N (Pa-3): calculated and measured properties

### Density
| source | value | notes |
|---|---|---|
| expt. | 1.03 g/cm³ | cubic, 20 K |
| expt. | 1.026 g/cm³ | solid, solid at low temperature |
| r²SCAN+D3(BJ) | 1.178 g/cm³ | calculated |

### Lattice constant a
| source | value | notes |
|---|---|---|
| expt. | 5.644 Å | α, cubic, 4.2 K |
| expt. | 5.66 Å | α, 15 K |
| expt. | 5.659 Å | α-N |
| r²SCAN+D3(BJ) | 5.406 Å | calculated |